Calculated properties

* OH-terminated MgO(111) with a bridging OH density of 13.1 nm⁻², surface Mg atom (bonded to 5 O, and to O of the adsorbate; 1.1 Å below the adsorbate-free surface's top heavy atom; one of 3 alike) beside the adsorbed product of the step OH* + MeSO3H → O3SMe* + H2O, coverage 1.09 × 10¹⁴ cm⁻²: PBEsol ΔSCF on r2SCAN+rVV10 geometries (remark: its lab check passed, but had no case like this; the product may have lower forms) core-level Mg 2p3/2 binding-energy shift (relative to the substrate's own line) 0.28 eV
* sandwich of non-crystalline HfO₂ between TiN(001) slabs (oxygen content raised by 5.2 atoms per nm²), O atom (bonded to 1 Ti at 1.87 Å and 2 Hf at 2.18 to 2.20 Å; 2.8 Å from the defect's centre; 2.1 Å into the amorphous HfO2 from the electrode's outer plane) at Cl on N's site (in the electrode's outer plane) in a stack: PBEsol ΔSCF on r2SCAN geometries (remark: atoms' shifts narrowly missed their lab check; one small model of the interface; the stack has a lower, rebuilt form; includes a wider rearrangement of the stack; atoms move off their sites; the oxide's binding energies are probably too high) core-level O 1s binding energy (from the Fermi level, calibrated to one measured line) 530.31 eV
* O in an interstitial site of the Σ3 (112)[1-10] symmetric tilt boundary of CsCl-type RuAl, solute coverage 1.15 atoms/nm²: r²SCAN shortest O-Al distance 1.80 Å, shortest O-Ru distance 2.21 Å, Bader charge of the O solute -1.51 e, expansion normal to the boundary, relative to the clean one 0.05 Å
* the gas-phase reaction Al(hfac)(CH3)2 → Al(CF2C(O)CHC(CF3)O)(CH3) + CH3F, hfac: hexafluoroacetylacetonate: CCSD(T)//PBE0-D3(BJ) (remark: not checked against measurements) reaction enthalpy at 298 K 131.8 kJ/mol